DFT results

Task: estimate the SevenNet-l3i5 (machine-learned potential) result for the (110) surface of Zr2Ni2GeSb (space group I-42d) (6.3 Å film).
Answer: surface energy σ 1.35 J m⁻²